Calculated properties

crystal  space group  method  remark  shortest distance from Ir to its first shell of neighbours [Å]  longest distance from Ir to its first shell of neighbours [Å]
Ir7Al3  C2/m  r2SCAN  -  2.512  3.025
IrN2  P21/c  HSE06  -  2.036  2.110
monoclinic Ag2Co2Ir3  Cm  PBEsol  -  2.500  3.097
monoclinic IrPdPt2Si4  Pm  PBEsol  -  2.402  2.921
monoclinic IrMn3RhSe8  Cm  PBEsol  not the ground state  2.472  2.509